Within DFT (r2SCAN), trigonal Na<sub>3</sub>Ba<sub>9</sub>Pd<sub>2</sub> (P-3m1) is found to have an E<sub>form</sub> of -0.2 eV atom⁻¹. monoclinic As<sub>2</sub>TeSe<sub>6</sub> (C2/m) was studied in r²SCAN+D4, where its E<sub>form</sub> equals 0.0 eV atom⁻¹. orthorhombic K<sub>2</sub>Ag<sub>2</sub>GeS<sub>4</sub> (Fddd) was studied in DFT (r2SCAN), where its E<sub>form</sub> equals -0.8 eV atom⁻¹. tetragonal Cr<sub>4</sub>Re (I4/m) was studied in DFT (r2SCAN), where its E<sub>form</sub> equals 0.1 eV atom⁻¹. rhombohedral Dy<sub>4</sub>Se<sub>3</sub> (R-3m) was studied in r²SCAN+rVV10, where its E<sub>form</sub> equals -1.7 eV atom⁻¹. orthorhombic BiBr<sub>2</sub>F (Immm) was studied in r²SCAN+rVV10, where its E<sub>form</sub> equals -1.4 eV atom⁻¹. monoclinic CrHf<sub>15</sub>O<sub>32</sub> (Cm) was studied in DFT (r2SCAN), where its E<sub>form</sub> equals -3.6 eV atom⁻¹. Within DFT (r2SCAN), rhombohedral K<sub>3</sub>Au<sub>3</sub>Sb<sub>2</sub> (R-3m) is found to have an E<sub>form</sub> of -0.5 eV atom⁻¹. Within DFT (r2SCAN), ScAlCO (R-3m) is found to have an E<sub>form</sub> of -1.9 eV atom⁻¹. Hf2B3 (R-3m) was studied in r²SCAN+rVV10, where its E<sub>form</sub> equals -1.0 eV atom⁻¹. Within r²SCAN+rVV10, Pr4C2Br5 (C2/m) is found to have an E<sub>form</sub> of -1.6 eV atom⁻¹. CuHg2GaTe4 (Pmn21) was studied in HSE06+D3, where its E<sub>form</sub> equals -0.3 eV atom⁻¹. cubic Ta<sub>3</sub>Ga<sub>2</sub>N (P4<sub>1</sub>32) was studied in DFT (r2SCAN), where its E<sub>form</sub> equals -0.6 eV atom⁻¹. tetragonal BeSiSb<sub>2</sub> (I-42d) was studied in r²SCAN+rVV10, where its E<sub>form</sub> equals 0.0 eV atom⁻¹. SrMnSi2 (Cmcm) was studied in DFT (r2SCAN), where its E<sub>form</sub> equals -0.4 eV atom⁻¹. Lu4Hf3O12 (P-1) was studied in DFT (r2SCAN), where its E<sub>form</sub> equals -3.9 eV atom⁻¹. Within DFT (r2SCAN), monoclinic LaY<sub>3</sub>S<sub>6</sub> (P2<sub>1</sub>/m) is found to have an E<sub>form</sub> of -2.5 eV atom⁻¹. Within DFT-PBEsol, tetragonal Zr<sub>2</sub>CoCuSn<sub>2</sub> (P-4m2) is found to have an E<sub>form</sub> of -0.6 eV atom⁻¹. LaSb3O9 (Cmcm) was studied in hybrid DFT (HSE06), where its E<sub>form</sub> equals -1.9 eV atom⁻¹. Within r²SCAN+rVV10, Ga3Tc(NO2)4(NO3)16 (I-4) is found to have an E<sub>form</sub> of -0.4 eV atom⁻¹. Within r²SCAN+U, BaCaV2O7 (Pnma) is found to have an E<sub>form</sub> of -2.9 eV atom⁻¹. Within DFT (r2SCAN), Zr5FeSb3 (P63/mcm) (no spin) is found to have an E<sub>form</sub> of -0.6 eV atom⁻¹. orthorhombic Sr<sub>2</sub>TmInSe<sub>5</sub> (Cmc2<sub>1</sub>) was studied in r²SCAN+rVV10, where its E<sub>form</sub> equals -1.9 eV atom⁻¹. Within r²SCAN+rVV10, ScS2 (P21/c) (no spin) is found to have an E<sub>form</sub> of -1.7 eV atom⁻¹. Within DFT (r2SCAN), Ti3NbAl2 (P-3m1) is found to have an E<sub>form</sub> of -0.4 eV atom⁻¹. Within r²SCANh, tetragonal Ba<sub>8</sub>CuZn<sub>7</sub>As<sub>8</sub>F<sub>8</sub> (I-4m2) is found to have an E<sub>form</sub> of -2.1 eV atom⁻¹. Mg2Sn2AsP3 (C2) was studied in r²SCAN+rVV10, where its E<sub>form</sub> equals -0.4 eV atom⁻¹. Within DFT (r2SCAN), rhombohedral TiMoC<sub>2</sub> (R-3m) is found to have an E<sub>form</sub> of -0.5 eV atom⁻¹. Within DFT (r2SCAN), AgCuGa2O4 (P-6m2) is found to have an E<sub>form</sub> of -1.5 eV atom⁻¹. trigonal palladium ditelluride (P-3m1) was studied in optB86b-vdW, where its E<sub>form</sub> equals -0.3 eV atom⁻¹. As measured, it has a formation enthalpy of -75.75 kJ/mol (298.15 K, solution calorimetry). VW17Se36 (P-6m2) was studied in HSE06+D3, where its E<sub>form</sub> equals -0.6 eV atom⁻¹. monoclinic CaGe<sub>2</sub>Cl<sub>6</sub> (P2<sub>1</sub>/c) was studied in r²SCAN+rVV10, where its E<sub>form</sub> equals -1.5 eV atom⁻¹.